Compound	Space group	Case	Functional	Remark	E_surf [J m-2]
ordered Ge0.5Si0.5O2 (001)	P2_1	21.4 Å thick	PBE+D3(BJ)	doubtful: it includes the strain energy of another functional's geometry	1.55
VTl2CS (11-20)	P-6m2	3.4 Å thick	DFT (LDA)	-	0.82
CoIrRu2 (100)	I4/mmm	3.7 Å thick	DFT-PBE	-	2.79
ilmenite-type NiMnO3 (0001)	R-3	9.1 Å thick	DFT-PBE	not the ground state; doubtful	0.26